Simulation summary

Calculations on a (11$\bar{2}$0)-oriented surface of Pb$_{2}$CdSn$_{2}$S$_{5}$ (R$\bar{3}$m) (4.1 Å film) with r²SCAN yield a γ$_{surf}$ of 0.1 J m-2.
Calculations on a nanosheet of Li$_{2}$RuBr$_{6}$ (P$\bar{3}$1m) (1 layer) with HSE06+D3(BJ) yield a net magnetization of 0.2 μB/atom.
Calculations on a neutral Se vacancy (next to 6 In) in In5GaTe4Se2 (P3m1) (36-atom cell, from the pure elements) with r²SCAN+SOC (remark: doubtful: it includes the strain energy of another functional's geometry) yield an E$_{f}$ of 1.4 eV.
With PET-OMat-S (machine-learned potential), we obtain for Ta substituting for V in VSe (Cmcm) (1 in 16) (remark: doubtful) a ΔE$_{sub}$ of 0.9 eV.
With PET-OMat-S (machine-learned potential), we obtain for a (010)-oriented surface of PbSnSSe (Cm) (10.6 Å film) a γ$_{surf}$ of 0.3 J m-2.
Calculations on Mn$_{3}$CuIn$_{4}$ (I4/mmm) with r²SCAN (remark: not the ground state; doubtful) yield an incompressibility of 56 GPa.
Calculations on a nanosheet of Hf$_{2}$SnS$_{5}$Se with r²SCAN yield an ionization energy of 6.6 eV.
Calculations on a substitutional Pb impurity at the Ag site in AgCuSn (F$\bar{4}$3m) (1 in 8) with optPBE-vdW yield a density of states N(E) averaged over approximately E$_{F}$ ± 0.4 eV of 0.361 states/eV per atom.